First-principles data

crystal; space group; theory; largest atomic moment [μB]; magnetisation [T]; size of the spin polarisation at Fermi level [%]; lead of parallel spins over the best other order [meV per magnetic atom]
Cr4NiB4H; Immm; DFT (r2SCAN); 1.82; 0.00; 0.0; -135